Computed values

Crystal; Space group; Functional; net spin moment [Bohr magnetons per atom]
Gd2GeMoO8; No. 82; r2SCAN; 0.0
LiAgNiF4; No. 74; r2SCAN+U; 0.0
SrAg4F12; Im-3m; r2SCAN; 0.0
Cu3Co9O16; No. 160; r2SCAN+U; 0.2
Tl2Fe(CO3)2; No. 12; r2SCAN+U+rVV10; 0.0
ordered ScIn0.25Al0.75; No. 51; r2SCAN; 0.0
WFe2Ni6; No. 12; r2SCAN; 0.8
Ti4Ir2Cu3; P-3m1; r2SCAN; 0.0